First-principles data

acetylacetone (enol) adsorbed on fluorinated monoclinic HfO2(001), with 7.6 bridging F per nm², coverage 0.95 per nm², intact
functional: r2SCAN+rVV10
remark: one of several forms of this termination; the surface is metastable, as it has a lower form
net Bader charge on the adsorbate: 0.10 e
vacuum level shift on adsorption: -1.46 eV

adsorbed CF4 on clean Pnma NiSi(010), with b the shortest cell edge, coverage 0.89 per nm², intact
functional: r2SCAN+rVV10
remark: the thin slab distorts; the surface is metastable, as it has a lower form
net Bader charge on the adsorbate: -0.04 e
work function change on adsorption: -0.12 eV

HCOO adsorbed on Mo(110) precovered with 10.7 O per nm², 1.12 nm² cell
functional: rev-vdW-DF2
remark: the layer has a lower arrangement that the search missed
net Bader charge on the adsorbate: -0.62 e
work function change on adsorption: -0.29 eV
highest harmonic wavenumber of the adsorbate: 3011 cm-1

Ta(CH3O)(NH) adsorbed on N-terminated ε-TaN(10-11)
functional: rev-vdW-DF2
net Bader charge on the adsorbate: -0.18 e
work function change on adsorption (one adsorbate per 1.12 nm²): -0.53 eV
highest harmonic wavenumber of the adsorbate: 3344 cm-1

BOC(CH3)(CHC(CH3)(O)) on Ir(111)
functional: rev-vdW-DF2
remark: some starts fell apart, so it may be short-lived
net Bader charge on the adsorbate: 0.05 e
work function change on adsorption (one adsorbate per 1.03 nm²): -1.13 eV
highest harmonic wavenumber of the adsorbate: 3058 cm-1

benzotriazole adsorbed on α-cristobalite SiO2(101) with 2.4 OSiMe3 and 2.4 OH per nm², coverage 0.61 per nm², intact
functional: r2SCAN+rVV10
remark: distant slab atoms move, so it may depend on the cell's size; one of several forms of this termination
net Bader charge on the adsorbate: 0.04 e
vacuum level shift on adsorption: -0.16 eV

CH3CH2I* on Ru(0001) at an EtCp precoverage of 1.9 nm⁻², 1.59 nm² cell
functional: rev-vdW-DF2
net Bader charge on the adsorbate: 0.00 e
work function change on adsorption: -0.20 eV
highest harmonic wavenumber of the adsorbate: 3036 cm-1

CHCHCCHCH adsorbed on the Cu (111) facet
functional: rev-vdW-DF2
net Bader charge on the adsorbate: -1.14 e
work function change on adsorption (one adsorbate per 0.9 nm²): -0.55 eV
highest harmonic wavenumber of the adsorbate: 2948 cm-1

CH3CH2CH2 adsorbed on the Rh (111) facet
functional: rev-vdW-DF2
net Bader charge on the adsorbate: -0.10 e
work function change on adsorption (one adsorbate per 1.01 nm²): -0.69 eV
highest harmonic wavenumber of the adsorbate: 3015 cm-1

iPrOH adsorbed on β-Si3N4(0001) with 6.0 OH and 6.0 NH per nm², coverage 0.67 per nm², intact
functional: r2SCAN+rVV10
remark: the surface is metastable, as it has a lower form
net Bader charge on the adsorbate: 0.05 e
vacuum level shift on adsorption: -0.74 eV

Ge(100)-(2×1) with one H on each dimer atom, with adsorbed AlMe3, coverage 0.78 per nm², intact
functional: r2SCAN+rVV10
net Bader charge on the adsorbate: -0.01 e
vacuum level shift on adsorption: 0.25 eV

atomic N adsorbed on Si0.5Ge0.5(100)-(2×1), with one Cl on each dimer atom, coverage 0.82 per nm²
functional: r2SCAN+rVV10
remark: one random arrangement of the alloy; a bond of the surface opens
net Bader charge on the adsorbate: -2.36 e
vacuum level shift on adsorption: -0.09 eV
magnitude of the adsorbate's Hirshfeld spin moment: 0.04 μB